crystal, symmetry, theory, calculated Eg (with SOC) [eV]
AlGe14VO32, Cmmm, HSE06, 2.48